crystal & symmetry & system & functional & mean nearest-neighbour distance [angstrom] & geometric slab thickness excluding atomic radii [angstrom] & shortest interatomic distance d$_{min}$ [angstrom] \\
\hline
MoYN$_3$ & Ama2, No. 40 & (100) face, slab thickness = 5.6 Å & HSE06 & 1.917 & 3.981 & 1.714 \\